{"formula": "Mn3ZnC", "sg": "Pm-3m", "xc": "DFT-r2SCAN", "absorptive part of the interband relative permittivity at 3 eV": 10, "absorptive part of the interband relative permittivity at 5 eV": 9.5}
{"formula": "La3RuAl3Ge2", "sg": "P-62m", "xc": "DFT-r2SCAN", "real part of the dielectric constant at a wavelength of 633 nm": 14, "Im(ε) at 633 nm": 20}